Calculated properties

AlMo2N4W [#156], (11-20) surface, 5.9 Å thin film by r²SCAN -> calculated band gap 0.20 eV
BaSrW2O8 [I-4m2], (100) surface, 11.8 Å film by r²SCAN -> calculated band gap 4.92 eV
Mo2Si8TiW [#123] by GGA-PBEsol -> density of states within about 0.4 eV of the Fermi level 0.230 states/eV per atom
AlSCl [P3m1], sheet, 2 layers by HSE06+D3 (remark: doubtful) -> electron affinity 5.50 eV